First-principles data

At the PBEsol level, RbCrS2O8 in P-3 (remark: doubtful) shows a hole mass (harmonic mean over directions) of 8.802 m_e.
At the GLLB-SC level, AlGa3O6 in R3 (+2% biaxial strain in the (0001) plane) (remark: doubtful) shows a hole mass (harmonic mean over directions) of 1.877 m_e.
At the TASK level, orthorhombic BiCd2Mg2Cs4Sb3 in Fmm2, #42 (1.5 GPa) shows a hole mass (harmonic mean over directions) of 0.436 m_e.
According to SG4, Al7P4Sb3 in R3 (-3% biaxial strain in the (11-20) plane, other dimensions held) has a hole mass (harmonic mean over directions) of 0.327 m_e.